Computed values

Q: What does RPBE give for a Ta substitutional on Al in L12 scandium trialuminide (remark: not checked against measurements)?
A: The relaxation volume is 7.1 Å³, the slope of the formation energy with tensile biaxial strain in the (001) plane (minimum over orientations) is -79 meV/%, the slope of the formation energy with tensile biaxial strain in the (001) plane (maximum over orientations) is -15 meV/%, the slope of the formation energy with tensile strain under uniaxial stress along [100] (minimum over orientations) is -59 meV/% and the slope of the formation energy with tensile strain under uniaxial stress along [100] (maximum over orientations) is -6 meV/%.

Q: What does rev-vdW-DF2 give for the reaction Rh(acac)(cod)* → Rh(CH3C(O)CHC(CH2)O)(cod)* + H* on Rh(111) precovered with 0.6 acac per nm² (1.57 nm² cell, acac: acetylacetonate, cod: 1,5-cyclooctadiene) (remark: this method missed its lab check on clean surfaces' barriers)?
A: The activation barrier from the adsorbed reactant is 0.45 eV and the energy of the transition state less that on the clean surface, both relative to the gas is 0.04 eV.